Computed values

## Heusler-type trimanganese silicide, Ag on the Mn site (AgMn) (next to 4 Mn and 4 Si), 1 in every 24 substituted
r²SCAN results
remark: doubtful: the cell isn't fully relaxed
density of states N(E) averaged over approximately EF ± 0.4 eV: 0.551 states/eV per atom
DOS spin polarization near EF: 77.57 %
total spin magnetic moment of the cell: 8 Bohr magnetons
largest local spin magnetic moment μ_spin: 3.311 Bohr magnetons

## Fe₂Pt₆Ni in Fmmm
HSEsol results
density of states N(E) averaged over approximately EF ± 0.4 eV: 0.334 states/eV per atom
DOS spin polarization near EF: -23.16 %
largest local spin magnetic moment μ_spin: 3.696 Bohr magnetons

## ordered TiSi₀.₇₅Ge₀.₂₅ in P2/m
GGA-PBEsol results
density of states N(E) averaged over approximately EF ± 0.4 eV: 0.581 states/eV per atom

## AgSn₂TeSe₃ in R3̄m, neutral Sn-on-Te antisite defect (SnTe), periodic cell with 28 atoms
SCAN+rVV10 results
density of states N(E) averaged over approximately EF ± 0.4 eV: 0.307 states/eV per atom

## Ca₃FeN₃ in P6₃/m
r²SCAN+rVV10 results
density of states N(E) averaged over approximately EF ± 0.4 eV: 0.226 states/eV per atom
largest local spin magnetic moment μ_spin: 1.976 Bohr magnetons

## Pt₂Cu₅Ge in Pbam, neutral Cu-on-Ge antisite defect (CuGe), periodic cell with 32 atoms
r²SCAN+SOC results
density of states N(E) averaged over approximately EF ± 0.4 eV: 0.283 states/eV per atom

## Sc₃Pd₂Ge₄ in C2/m, neutral missing Sc atom (VSc) (13-fold site), periodic cell with 27 atoms
GGA-PBEsol results
density of states N(E) averaged over approximately EF ± 0.4 eV: 0.490 states/eV per atom

## rutile vanadium dioxide in P4₂/mnm, W on the vanadium site (W_V), 25% W doping
AM05 results
density of states N(E) averaged over approximately EF ± 0.4 eV: 0.493 states/eV per atom
DOS spin polarization near EF: 73.67 %
total spin magnetic moment of the cell: 4.872 Bohr magnetons
largest local spin magnetic moment μ_spin: 1.537 Bohr magnetons

## Fe₆Co₂PdNi₃ in P2/m
HSE results
density of states N(E) averaged over approximately EF ± 0.4 eV: 0.391 states/eV per atom
DOS spin polarization near EF: -49.40 %
largest local spin magnetic moment μ_spin: 3.296 Bohr magnetons

## Ca₅Sn₂Sb in I4/mcm, neutral O interstitial defect (Oᵢ), periodic cell with 32 atoms
HISS results
density of states N(E) averaged over approximately EF ± 0.4 eV: 0.185 states/eV per atom

## NbSiSb in P4/nmm, Ga on the Sb site (GaSb), 1 in every 8 substituted
MS-B86bl results
density of states N(E) averaged over approximately EF ± 0.4 eV: 0.248 states/eV per atom

## V₈O in P4₂/mnm
HSE results
density of states N(E) averaged over approximately EF ± 0.4 eV: 0.616 states/eV per atom

## ScCoBN in P4/nmm, In on the Sc site (InSc), 1 in every 8 substituted
mBEEF results
density of states N(E) averaged over approximately EF ± 0.4 eV: 0.279 states/eV per atom

## La₆Ge₃I₅ in P1̄, Te on the I site (TeI) (site 2 of 3), 1 in every 10 substituted
rev-vdW-DF2 results
density of states N(E) averaged over approximately EF ± 0.4 eV: 0.263 states/eV per atom

## TiCo₄Au in F4̄3m
DFT-LDA results
density of states N(E) averaged over approximately EF ± 0.4 eV: 1.342 states/eV per atom
DOS spin polarization near EF: -58.54 %
largest local spin magnetic moment μ_spin: 1.256 Bohr magnetons

## Ni₃Cu₄ in I4/mmm
GGA-PBEsol results
density of states N(E) averaged over approximately EF ± 0.4 eV: 0.973 states/eV per atom
DOS spin polarization near EF: -23.49 %
largest local spin magnetic moment μ_spin: 0.413 Bohr magnetons

## Ti₄Rh₅Cu in P4/mmm, neutral missing Rh atom (VRh) (site 1 of 3), periodic cell with 40 atoms
r²SCAN results
density of states N(E) averaged over approximately EF ± 0.4 eV: 0.706 states/eV per atom

## Ca2AgGa3Al4 in P-4m2, neutral Al interstitial, 30-atom cell
r²SCAN results
density of states N(E) averaged over approximately EF ± 0.4 eV: 0.238 states/eV per atom

## Fe₄Co₃Ni₃ in Pm, neutral missing Fe atom (VFe) (next to 2 Co, 6 Fe and 4 Ni), periodic cell with 40 atoms
r²SCAN+rVV10 results
density of states N(E) averaged over approximately EF ± 0.4 eV: 0.826 states/eV per atom
DOS spin polarization near EF: -68.38 %
total spin magnetic moment of the cell: 72.56 Bohr magnetons
largest local spin magnetic moment μ_spin: 3.072 Bohr magnetons

## Ni6ZnAl8 in R-3, neutral Ni-on-Al antisite (6-fold site), 60-atom cell
r²SCAN results
density of states N(E) averaged over approximately EF ± 0.4 eV: 0.378 states/eV per atom

## SrPdNiZn in R3m, neutral Pd-on-Ni antisite defect (PdNi), periodic cell with 32 atoms
r²SCAN+rVV10 results
density of states N(E) averaged over approximately EF ± 0.4 eV: 0.454 states/eV per atom

## ZrNb₂Si₂C₅ in P3m1, N on the C site (NC) (next to 3 Nb and 1 Si), 1 in every 20 substituted
r²SCAN results
density of states N(E) averaged over approximately EF ± 0.4 eV: 0.274 states/eV per atom

## NbPt₉Zn₂ in P4/mmm, Li on the Zn site (LiZn), 1 in every 4 substituted
GGA-PBEsol results
density of states N(E) averaged over approximately EF ± 0.4 eV: 0.634 states/eV per atom

## LaB2C in R-3m, Sc substituting for La (3-fold site), 1 in 6
HISS results
density of states N(E) averaged over approximately EF ± 0.4 eV: 0.194 states/eV per atom